| crystal | case | functional | remark | gallium-69 contact hyperfine constant [MHz] | axial hyperfine coupling constant b of ⁶⁹Ga (with A∥ = a + 2b) [MHz] |
|---|---|---|---|---|---|
| α-GaN | nickel dopant on a gallium site, charge -1, spin 1, about C1 symmetry, nucleus: Ga with 4 N at 1.90 to 1.96 Å, 3.15 Å from the atom with the most spin | HSE06 hybrid DFT | the isotropic part lacks core polarization | 13.6 | 0.88 |